First-principles data

When the (010) surface of Pb4SnS3Se2 (Imm2) (11.9 Å film) is calculated with HSE06, the average nearest-neighbor distance is 2.724 Å, the distance between the top and bottom atomic planes of the slab is 9.793 Å and the minimum distance between any two atoms is 2.538 Å.